{"formula": "the reaction AlCl* → Al* + Cl* on Rh(211)", "xc": "harmonic transition-state theory on r2SCAN+rVV10//rev-vdW-DF2", "remark": "the same calculation in rev-vdW-DF2 missed its lab check on barriers; the slab's lower magnetic state isn't used", "log10 of the forward rate constant in s⁻¹ (200 °C)": 7.3, "log10 of the forward rate constant in s⁻¹ (300 °C)": 8.1, "log10 of the forward rate constant in s⁻¹ (400 °C)": 8.7, "log10 of the backward rate constant in s⁻¹ (300 °C, per site at unit coverages)": 8.1, "log10 of the reaction probability per collision from the gas (300 °C)": 0.0}
{"formula": "MoO2Cl2* → MoO2Cl* + Cl* on Mo(110) precovered with 8.0 Cl/nm²", "case": "surface cell area 1.12 nm²", "xc": "harmonic transition-state theory on optB88-vdW//rev-vdW-DF2", "remark": "the same calculation in rev-vdW-DF2 missed its lab check on clean surfaces' barriers; the layer rearranges into a higher form than its reference, and a lower one may exist; may be too fast, as any rise to the separated fragments isn't counted", "log10 of the forward rate constant in s⁻¹ (200 °C)": 7.9, "log10 of the forward rate constant in s⁻¹ (300 °C)": 8.7, "log10 of the forward rate constant in s⁻¹ (400 °C)": 9.3, "log10 of the reaction probability per collision from the gas (300 °C, if the layer doesn't block it)": 0.0}
{"formula": "reaction Ru(Me-amd)2(CO)2* + H* → Ru(Me-amd)(CO)2* + HMe-amd* on Ru(0001)", "case": "HMe-amd: N,N'-dimethylacetamidine, Me-amd: N,N'-dimethylacetamidinate", "xc": "harmonic transition-state theory on r2SCAN+rVV10//rev-vdW-DF2", "remark": "the same calculation in rev-vdW-DF2 missed its lab check on barriers; the saddle is only one stage's, and another may be higher; DFT didn't follow the whole path", "log10 of the forward rate constant in s⁻¹ (200 °C, per site at unit coverages)": 5.3, "log10 of the forward rate constant in s⁻¹ (300 °C, per site at unit coverages)": 6.8, "log10 of the forward rate constant in s⁻¹ (400 °C, per site at unit coverages)": 7.9, "log10 of the backward rate constant in s⁻¹ (300 °C, per site at unit coverages)": -3.0}
{"formula": "SiH* → H* + Si* on Ir(211)", "xc": "harmonic transition-state theory on r2SCAN+rVV10//rev-vdW-DF2", "remark": "the same calculation in rev-vdW-DF2 missed its lab check on barriers", "log10 of the forward rate constant in s⁻¹ (200 °C)": 10.4, "log10 of the forward rate constant in s⁻¹ (300 °C)": 10.8, "log10 of the forward rate constant in s⁻¹ (400 °C)": 11.2, "log10 of the backward rate constant in s⁻¹ (300 °C, per site at unit coverages)": 7.3}